Formula & Case & Theory & Remark & O–H distance in the transition state, breaking bond [angstrom] & Absolute value of the transition-state imaginary frequency, frozen slab [cm⁻¹] & net Bader charge of the adsorbate at the transition state [e] & Zero-point energy contribution to the forward activation barrier [eV] \\
\hline
the reaction CH3OH* → CH3O* + H* on Rh(211) precovered with 5.6 Cl per nm² & 1.07 nm² cell & rev-vdW-DF2 & - & 1.59 & 589 & -0.23 & -0.23 \\
reaction OH* → H* + O* on Ni-terminated δ-Ni2Si(100) (axes b < a < c) precovered with 13.4 Si per nm² & 1.05 nm² cell & rev-vdW-DF2 & the barrier may be too high, as the path starts above the reactants' lowest state & 1.24 & 1369 & -1.22 & -0.15 \\